According to r2SCAN+rVV10 on r2SCAN geometries, cleavage through a sheet of Be on Ir sites in the (111) plane of Ir (Fm-3m) (3.91 Be per nm² or 1 per 4 primitive cells of the plane, neutral cell, cut between atomic planes 2.22 Å apart) (remark: not checked against measurements) has a change in rigid work of separation per Be atom relative to the pure crystal of 0.16 eV, a maximum traction under rigid separation (estimated at the r2SCAN peak-traction opening) of 44.4 GPa and a peak traction change Δσ_max/σ_max,0 relative to the pure crystal (estimated at the r²SCAN peak opening) of -1.5 %.